Formula & Space group & Method & Remark & Alloy formation enthalpy from the Immm parent compounds Ag$_{3}$SF$_{2}$ and Au$_{3}$SF$_{2}$ [meV per atom] \\
\hline
Ag$_{2}$AuSF$_{2}$ & C2/c & GGA-PBEsol & doubtful: the cell and its end members may not have kept one structure & 12.45 \\